DFT results

compound, symmetry, case, functional, remark, result
orthorhombic Cu6Pd5Fe, #71, -, EAM (force field), -, bulk modulus 142 GPa
Al2MnGe, -, "(001)-oriented slab, roughly 8 angstroms thick, using the ordered phase's crystallographic axes", BEEF-vdW, -, net magnetic moment 0.13 μB per atom
hexagonal Al5InCaBa4, #187, "Si dopant on an Al site (Si_{Al}) (4-fold site), substituted fraction x = 1/20", BEEF-vdW, -, density of states within about 0.4 eV of the Fermi level 0.616 states/eV per atom
tetragonal UPS, #129, "As dopant on a S site (As_{S}), substituted fraction x = 1/8", PET-OMat-S (machine-learned potential), -, substitution energy 1.49 eV
GaAl2P2As, Cm, "neutral P vacancy (next to 2 Al and 2 Ga), 36-atom cell, from the pure elements", DFT-LDA, doubtful: it includes the strain energy of another functional's geometry, formation energy 3.85 eV
trigonal Be2MgP2(11-20) slab, #164, 9.1 Å thick film, r2SCAN meta-GGA, -, ionization potential 4.99 eV
orthorhombic PtMoTi3(010) slab, #63, 7.9 Å thick film, DFT (PBEsol), -, work function 3.88 eV
La5LuO9, P3m1, "neutral O vacancy (site 8 of 9), 45-atom cell, from the pure elements", r2SCAN meta-GGA, doubtful: it includes the strain energy of another functional's geometry, formation energy 7.02 eV
tetragonal Al4CoRh5, #123, -, DFT (PBEsol), -, lowest optical phonon at the zone centre (negative if imaginary) 78.33 cm⁻¹
orthorhombic Ag2CoSc6, #38, "Y dopant on a Sc site (Y_{Sc}) (site 2 of 4), substituted fraction x = 1/18", HSE06 hybrid DFT, "doubtful: the cells may differ in a second way, such as a distortion that only some of them made, so their differences needn't come from the stated change", substitution energy -0.07 eV
tetragonal Cu2PtCo(100) slab, #139, 5.5 Å thick film, EAM (force field), -, surface energy 2.23 J/m²
trigonal Fe4MoTa(10-10) slab, #164, 12.1 Å thick film, DFT (PBEsol), doubtful, work function 4.42 eV
orthorhombic TaTiZrGe2, #65, -, r2SCAN meta-GGA, -, mean distance from Zr to its 6 nearest neighbours 2.781 Å
A15 Mo3Al, Pm-3n, "Pd substituting for Mo, 1 in 24", DFT (PBEsol), -, substitution energy 0.94 eV
hexagonal Pt3Fe, #194, "neutral H interstitial (H_{i}), Pt-rich environment, 24 atoms per supercell", HSE06 hybrid DFT, doubtful: it includes the strain energy of another functional's geometry, formation energy 0.51 eV
tetragonal Al6Ag(001) slab, #139, 13.7 Å thick film, MACE-MPA-0 (machine-learned potential), -, surface energy 0.95 J/m²
monoclinic Al2Sr3P4, #15, "Ge dopant on a P site (Ge_{P}) (site 1 of 2), substituted fraction x = 1/16", r²SCAN+D3(BJ)-ATM, -, net spin moment of the cell 1 μB; largest spin moment on one atom 0.261 μB
orthorhombic ordered Mg0.5Hg0.5Se(100) slab, #33, 11.1 Å thick film, TM, doubtful: it includes the strain energy of another functional's geometry, surface energy 0.32 J/m²
Ba4CaAg, P4/mmm, -, HISS, -, density of states within about 0.2 eV of the Fermi level 1.027 states/eV per atom
famatinite-type Cu3SbSe4, -, "In dopant on a Sb site (In_{Sb}), substituted fraction x = 1/4", HSEsol, -, density of states within about 0.4 eV of the Fermi level 0.241 states/eV per atom
trigonal Cd3S2Te(11-20) slab, #156, 10.7 Å thick film, DFT (PBEsol), -, surface energy 0.28 J/m²
tetragonal AlV3, #123, -, optB88-vdW, -, density of states within about 0.4 eV of the Fermi level 0.901 states/eV per atom
orthorhombic titanium trisulphide, #63, "two-dimensional crystal, 1L", HSE06+D3, -, mean electron effective mass 0.54 electron masses
hexagonal ZnCoLa(10-10) slab, #189, 18.2 Å thick film, HSE06 hybrid DFT, -, density of states within about 0.2 eV of the Fermi level 0.452 states/eV per atom